Simulation summary

* Rb₃CrO₇C₂ in Cmmm, element: Cr: PBEsol+U+V (U and V by linear response) maximum local magnetic moment (PBEsol+U+V) 2.29 μB
* V₂SbO₆ in P4₂/mnm, element: V: PBEsol+U+V (U and V by linear response) maximum local magnetic moment (PBEsol+U+V) 1.53 μB
* beta-MnO₂, element: Mn: PBEsol+U+V (U and V by linear response) maximum local magnetic moment (PBEsol+U+V) 2.65 μB
* MoWF₆ in P4/mmm, element: Mo: PBEsol+U+V (U and V by linear response) maximum local magnetic moment (PBEsol+U+V) 1.70 μB
* Mn₃Li₄O₈ in F222, element: Mn: PBEsol+U+V (U and V by linear response) maximum local magnetic moment (PBEsol+U+V) 2.79 μB
* CoCu₂O₃ in Pmmn: PBEsol+U+V (U and V by linear response) maximum local magnetic moment (PBEsol+U+V) 2.57 μB
* Fe₂O₅P in C2/c, element: Fe: PBEsol+U+V (U and V by linear response) maximum local magnetic moment (PBEsol+U+V) 3.94 μB
* CoP₂O₆ in C2: PBEsol+U+V (U and V by linear response) maximum local magnetic moment (PBEsol+U+V) 2.55 μB
* KFeF3 in Cmmm: PBEsol+U+V (U and V by linear response) maximum local magnetic moment (PBEsol+U+V) 3.43 μB
* BaMn3O4 in I-42m, element: Mn: PBEsol+U+V (U and V by linear response) maximum local magnetic moment (PBEsol+U+V) 4.07 μB
* MoFeCl₆ in R3, element: Mo: PBEsol+U+V (U and V by linear response) maximum local magnetic moment (PBEsol+U+V) 3.96 μB
* CoO in P63/mmc, element: Co: PBEsol+U+V (U and V by linear response) maximum local magnetic moment (PBEsol+U+V) 2.58 μB
* Fe₂Co₃Ca₃O₁₂ in Ia3̄d, element: Co: PBEsol+U+V (U and V by linear response) maximum local magnetic moment (PBEsol+U+V) 3.82 μB
* Ba2CrRuO6 in P63mc, element: Cr: PBEsol+U+V (U and V by linear response) maximum local magnetic moment (PBEsol+U+V) 2.38 μB
* MnNaOF in P3m1, element: Mn: PBEsol+U+V (U and V by linear response) maximum local magnetic moment (PBEsol+U+V) 4.01 μB
* CoV2O4 in I41/amd, element: V: PBEsol+U+V (U and V by linear response) maximum local magnetic moment (PBEsol+U+V) 2.50 μB